Computed values

Hf-Zr-Pt-Cu compound Hf5Zr3Pt2Cu2 [Cm], at a pressure of 1.5 GPa by GGA-PBEsol => atomic volume 19 Å³/atom
Rh-Pt-Cu compound Rh6PtCu [C2/m] by GGA-PBEsol => atomic volume 13 Å³/atom